First-principles data

Crystal	Symmetry	System	Functional	Result
Cu₂InScO₄	P2/m	-	vdW-DF-C09	E_f -1.88 eV/atom
ordered Cs₀.₅K₀.₅InCl₃	R3	-	DFT (PBEsol)	bulk modulus K 19 GPa
FePdNi	I4mm	-	EAM (force field)	C44 87.64 GPa; isotropic Poisson ratio (VRH) 0.375; aggregate compressional wave velocity V_P 4.567 km s⁻¹; isotropic aggregate V_S 2.042 km s⁻¹; θ_D^el 294.8 K
Ba2SnPbO6	C2/m	-	TASK	orientationally averaged effective hole mass (harmonic average) 1.668 m0
CaMg₂SeS₂	Immm	-	SCAN+rVV10	E_f -1.86 eV/atom
Ru₂NiAl₃	P-3m1	+1.5% biaxial strain in the (0001) plane	DFT (r2SCAN)	ε_⊥ (normal to the (0001) plane) -0.792 %
YBiO₂Se	Cmcm	-	DFT (r2SCAN)	orientationally averaged effective hole mass (harmonic average) 0.632 m0; max. Γ phonon freq. (computed cell) 556.7 cm^-1; ΔH_mix relative to Bi₂O₂Se (I4/mmm) and Y₂O₂Se (I4/mmm) 9.706 meV per atom
Sc₂S	P6₃mc	-	DFT (PBEsol)	E_f -1.33 eV/atom